{"formula": "ClCuMgP", "sg": "R3m", "case": "lattice parameters set to MgMnPCl values", "xc": "DFT-LDA", "density of states within about 0.2 eV of the Fermi energy [states/eV per atom]": 0.262, "average vF [10⁵ m/s]": 6.318}
{"formula": "C2Hf3N2Zr", "sg": "C2/m", "case": "biaxially strained by -2.4% in the (001) plane", "xc": "GGA-PBE", "distance from zirconium to the furthest atom in its first coordination sphere [angstrom]": 2.345, "strain perpendicular to the (001) plane [%]": 1.320}
{"formula": "Cd2Mg2SSeTe2", "sg": "Pmm2", "case": "biaxially strained by +1% in the (001) plane", "xc": "HSE06@PBE", "calculated Eg (direct) [eV]": 1.889}
{"formula": "Al2GaSb3", "sg": "P3m1", "case": "+2.4% biaxial strain in (10-10), no Poisson relaxation", "xc": "r²SCAN+D3(BJ)-ATM+SOC", "strain energy [meV atom⁻¹]": 13.60, "mean in-plane stress σ∥ (positive = tensile) [GPa]": 2.977}